According to r²SCAN, wurtzite GaN with Li on 4.17% of the cation sites and Zr on 8.33% of the cation sites (stress-free, one quasi-random Ga42Zr4Li2N48 cell) (remark: not checked against measurements) has a lattice constant a of 3.223 Å and a lattice constant c of 5.208 Å.